First-principles data

orthorhombic ScGe2 in Cmcm, (010) slab, slab: large
functional: r2SCAN meta-GGA
O adsorption energy (r2SCAN): -1.39 eV

monoclinic Zr23ScN32 in Pm
functional: r2SCAN meta-GGA
remark: −1.87 eV on another face
O adsorption energy (r2SCAN): 1.86 eV

monoclinic Cu5LiNa4O6F2 in P21/m, (001) slab, slab: large
functional: r2SCAN meta-GGA
O adsorption energy (r2SCAN): 3.00 eV
E_ads(O) − E_ads(OOH) (r²SCAN): -1.13 eV

Co5Ga in C2/m, (11-2) surface
functional: r2SCAN meta-GGA
O adsorption energy (r2SCAN): -0.33 eV

Ag2BiCu4O8 in C2/m, (001) surface
functional: r2SCAN meta-GGA
O adsorption energy (r2SCAN): 3.14 eV
*OOH adsorption energy ΔE from r2SCAN: 4.52 eV
E_ads(O) − E_ads(OOH) (r²SCAN): -1.39 eV

NiCu2AgAuAl2 in P4/nmm, (001) surface, slab: large
functional: r2SCAN meta-GGA
O adsorption energy (r2SCAN): 1.64 eV

FeCo4Pt4 in C2/m, (001) surface, slab: large
functional: r2SCAN meta-GGA
O adsorption energy (r2SCAN): 1.30 eV

orthorhombic Mg16O15 in Pmmm, (001) slab
functional: r2SCAN meta-GGA
O adsorption energy (r2SCAN): -2.58 eV

monoclinic Tl2Cd4Hf6N3 in C2/m, (001) slab, slab: large
functional: r2SCAN meta-GGA
O adsorption energy (r2SCAN): 0.23 eV

orthorhombic IrCo3 in Amm2, (100) slab, slab: large
functional: r2SCAN meta-GGA
O adsorption energy (r2SCAN): 0.18 eV

orthorhombic Ag2PdSe in Cmcm, (110) slab, slab: large
functional: r2SCAN meta-GGA
O adsorption energy (r2SCAN): 2.30 eV
*OOH adsorption energy ΔE from r2SCAN: 3.67 eV
E_ads(O) − E_ads(OOH) (r²SCAN): -1.37 eV

orthorhombic Pd6B in Fddd
functional: r2SCAN meta-GGA
remark: −0.31 eV on another face
O adsorption energy (r2SCAN): 1.27 eV